DFT results

According to r²SCAN+rVV10, a shorted capacitor of polar (Pca21) Hf0.5Zr0.5O2 (001) between Ti-ended TiN(111) electrodes (8 cation planes thick, ordered alloy, at +1% biaxial strain, rock-salt TiN strained to fit the film, abrupt single-domain model, polarization counted from cubic fluorite, planes counted from the interface that the polarization points away from) (remark: not checked against measurements) has a N(E_F) in cation plane 7 of 0.086 per eV per cation and a N(E_F) in cation plane 8 of 0.32 per eV per cation.